Computed values

At the r2SCAN+rVV10//rev-vdW-DF2 level, the reaction Rh(C2H4)(acac)* → Rh(C2H4)* + acac* on Rh(211) (acac: acetylacetonate) (remark: the same calculation in rev-vdW-DF2 missed its lab check; the slab's lower magnetic state isn't used) shows an activation barrier relative to the adsorbed reactant of 0.33 eV.
At the HSE06+rVV10 on r2SCAN+rVV10 geometries level, one Sc atom on free-standing monolayer 1T-PtSe2 with one Se vacancy in the upper face (remark: the same calculation in r2SCAN+rVV10 missed its lab check; a lower state that displaces an atom of the sheet isn't counted) shows an E_bind at the most favourable binding site, free-atom reference, positive when bound of 6.16 eV and a ΔE at the most stable site, relative to an adatom on the defect-free sheet of -1.89 eV.
According to DD-RSH-CAM, a tungsten substitutional on zirconium in monoclinic zirconia has an E_ZPL (hole capture, initial charge +1) of 3.47 eV, a relaxation energy for hole capture in charge state +1 of 0.97 eV, a mean phonon energy of the q → q + 1 hole-capture transition with q = +1 of 80 meV, a lower bound on the electron–phonon coupling strength (Huang–Rhys S) for hole capture at defect charge +1 of 12.1, a classical hole capture barrier (q = +1) of 1.61 eV and a luminescence peak if a centre of charge +1 captures a hole radiatively of 2.50 eV.
At the r2SCAN+rVV10 level, polar orthorhombic (Pca21) HfO2 with Ti on 25% of the cation sites (zero stress, single Hf24Ti8O64 SQS, homogeneous polarization switching via Pbcm, O ions crossing the cation planes) shows a mean anion shift relative to the cation sublattice of 0.700 Å and a mean effective charge of an anion over its switching displacement of -2.03 e.
According to hybrid DFT (HSE06), substrate-free 1L 2H-MoTe2 with one N adatom (remark: the same atoms are lower as another defect; such sites, shapes and spins missed their lab check) has a total spin moment, charge state +2 of 1 Bohr magnetons, a separation between the N atom and its closest neighbour, Mo, for q = +2 of 2.05 Å, an elevation of the nitrogen atom above the sheet's outer plane of atoms with charge +2 of 0.09 Å, a Bader charge of the N atom in charge state +2 of -1.35 e, a total spin moment, charge state +1 of 2 Bohr magnetons and a separation between the N atom and its closest neighbour, Mo, for q = +1 of 2.08 Å.
At the PBEsol ΔSCF on r2SCAN+rVV10 geometries level, an O atom (in ClMoO2; bonded to Mo) of the adsorbed product of the step MoO2Cl2 → MoO2Cl* + Cl* on bare Ge(100) in the p(2×2) buckled-dimer reconstruction (adsorption density 0.78 nm⁻²) (remark: not checked against measurements; the product may have lower forms; less sure, as electrons probably drifted into a level that the hole pulls down) shows an O 1s binding energy shift relative to O bonded to Mo in gas-phase MoO2Cl2 of -2.95 eV.
According to DFT (r2SCAN), O diffusing along a symmetric Σ5 (210)[001] tilt boundary in BCC molybdenum (remark: this method missed its lab check) has an energy penalty for substitutional occupancy by O relative to its most stable state there of 0.43 eV and an interstitial O energy relative to the most stable O site there of 0.00 eV.
According to scalar-relativistic r2SCAN, a pair of neutral Cl and Ag atoms in vacuum (lowest electronic state identified) has a highest occupied molecular orbital energy at a separation of 0.6 Å of -3.08 eV, a highest occupied molecular orbital energy at a separation of 0.7 Å of -3.91 eV, a highest occupied molecular orbital energy at a separation of 0.8 Å of -5.78 eV, a highest occupied molecular orbital energy at a separation of 0.9 Å of -6.44 eV, a highest occupied molecular orbital energy at a separation of 1 Å of -6.78 eV and a highest occupied molecular orbital energy at a separation of 1.1 Å of -6.93 eV.
According to ωB97M-V//ωB97X-D3(BJ), the gas-phase dissociation WMe6 → WMe5 + CH3 (remark: not checked against measurements) has a ΔE_diss(0 K) of 1.51 eV.
At the PBE0-D3(BJ)//ωB97X-D3(BJ) level, the gas-phase dissociative electron attachment e⁻ + BMe2(NCO) → BMe(NCO)⁻ + CH3 (remark: not checked against measurements) shows a 0 K thermochemical limit for the reaction of 3.83 eV.
According to HSE06-D3(BJ)//r2SCAN+rVV10, the reaction N-H* + Ru(acac)3 → N-Ru(acac)2* + Hacac (Ru(acac)3 = tris(acetylacetonato)ruthenium) at a full inhibitor layer of acetic acid (bound by AcOH + NH2* → C2H3O2* + NH3; 4.3 per nm²) on amorphous Si3N4 with 4.3 NH2 and 4.3 NH per nm² (1.16 nm² cell) (remark: not checked against measurements; from a constrained structure, not a true saddle; its edge-sharing tetrahedra may be unusually reactive; one patch of a glass that a learned potential made; the slab has a lower form) has an apparent barrier (transition state vs. separated reactants) of 3.24 eV and a change in transition-state energy due to the inhibitor (inhibited − uninhibited, most favorable site on each) of 2.90 eV.
According to rev-vdW-DF2, an adlayer of CHC on Ru(10-15) (1.35 nm² cell) (remark: at best metastable in rev-vdW-DF2) has a surface work function at 10.3 adsorbates/nm² of 3.60 eV and a mean net charge per adsorbate from Bader analysis, coverage 10.3 per nm² of -0.59 e.
According to PBEsol ΔSCF on r2SCAN+rVV10 geometries, an I atom (bonded to Hf, and to 2 Ir of the surface; one of 2 alike) of intact adsorbed HfI4 on O-covered Ir(111) (0.25 ML, fcc sites, 2×2) (adsorption density 0.98 nm⁻²) (remark: its lab check passed, but had no case like this; partly dissociated, with a bond stretched by over 18%; at best metastable, as a reacted form is lower; a bond of the surface opens) has an I 3d5/2 core-level binding energy relative to E_F (calibrated against one experimental peak) of 619.51 eV.
According to DD-r2SCAN, a molybdenum interstitial in 4H-silicon carbide (P6_3mc, #186) (spin-polarized, total moment 1 μB at charge state +1 and 0 μB at charge state 0) (remark: such values missed their lab check) has a spectral width of the emission at T = 0 K (e⁻ capture, initial q = +1) of 0.35 eV and a free-to-bound emission linewidth at 0 K (hole capture in charge state 0) of 0.39 eV.
According to transition-state theory on r2SCAN+rVV10, the reaction Hf(NMe2)4 → C8H23HfN4* + H* (by C-H scission; Hf(NMe2)4 = tetrakis(dimethylamido)hafnium) at a full inhibitor layer of 1,3-dimethylimidazol-2-ylidene (bound by IMe → C5H7N2* + ½ H2; 3.4 per nm²), less one molecule per cell, on bare Cu(111) (1.48 nm² cell, gas at 10 Pa) (remark: not checked against measurements; a product has no bond to the surface, and might desorb; assumes that the H is carried off; from a constrained structure, not a true saddle; its electronic state is in doubt; the inhibitors move aside, over an unknown barrier; with estimated vibrations) has a common logarithm of the net per-site reaction rate in s⁻¹ at 150 °C, competition from other reactions ignored of -11.3, a common logarithm of the net per-site reaction rate in s⁻¹ at 250 °C, competition from other reactions ignored of -10.2 and a common logarithm of the net per-site reaction rate in s⁻¹ at 350 °C, competition from other reactions ignored of -9.4.
At the a collision-limit estimate on CCSD(T)//PBE0-D3(BJ) level, the gas-phase reaction BiCl2(NEtMe) → BiCl2 + NEtMe (remark: not checked against measurements) shows a log10 of an upper bound on the high-pressure rate constant in s⁻¹ at 200 °C of -1.9, a log10 of an upper bound on the high-pressure rate constant in s⁻¹ at 300 °C of 1.8 and a log10 of an upper bound on the high-pressure rate constant in s⁻¹ at 400 °C of 4.5.